Computed values

r2SCAN predicts that a Se-for-P substitution (next to 4 Ga) in Al₂Ga₄P₃As₃ in P4̄m2 (8.33% Se doping) has a lattice constant a of 3.959 Å, a lattice constant c of 16.63 Å, a mean distance from the doped site to its 4 nearest neighbours of 2.544 Å and a change in volume per atom of 0.859 %.

r2SCAN gives a neutral Co vacancy defect in CoTaSi in Pnma (24-atom supercell, elemental reference states) a formation energy of 2.22 eV.

HISS gives the (110) face of Ag₄AuBa₅ in P4/mmm (d_slab = 5.6 Å) (remark: doubtful) a density of states within about 0.2 eV of the Fermi level of 0.740 states/eV per atom.

HSE06 gives a (010) film of Al₂ZnPt₃Zr₃ (t_film ≈ 12 Å, surface ∥ parent {10-10}_hex, Cu replacing the outermost Pt) a calculated band gap of 0.00 eV.

PBEsol gives Sr₆SeTe₅ in C2/m a calculated widest gap near the Fermi level of 1.601 eV and a calculated gap between filled and empty levels of 1.601 eV.

HSE06 predicts that Mo₂CaSrO₈ in I4̄m2 has a lattice constant a of 7.547 Å and a lattice constant c of 6.724 Å.

rev-vdW-DF2 predicts that SnWMoSe3S3 in Cm has a density of states within about 0.4 eV of the Fermi level of 0.292 states/eV per atom and an energy of mixing from SnWMoS6 and SnWMoSe6 in the Cm structure of 4.946 meV/atom.

HSE06 gives a neutral O vacancy defect (6-fold site) in Ti₄BaO₆ in P4/mmm (33-atom supercell, elemental reference states) (remark: doubtful: it includes the strain energy of another functional's geometry) a formation energy of 5.61 eV.

optB88-vdW predicts that neutral antisite Pt on the Zn sublattice (12-fold site) in Zn₆Pt₅ in Immm (calculated in a cell of 33 atoms) has a density of states within about 0.4 eV of the Fermi level of 0.282 states/eV per atom.

HISS gives the (112̄0) face of PtSrTeO₆ in P312 (d_slab = 5.2 Å) a calculated smallest direct gap of 2.456 eV.

HISS gives Cd substituting for Zn (site 4 of 6) in Zn3S2Se in Pm (1 in 12) a calculated widest gap near the Fermi level of 3.237 eV and a calculated gap between filled and empty levels of 3.237 eV.

HISS gives the (112̄0) face of CoIr in P6̄m2 (d_slab = 4.0 Å) (remark: doubtful: it includes the strain energy of another functional's geometry) a surface energy of 1.89 J/m².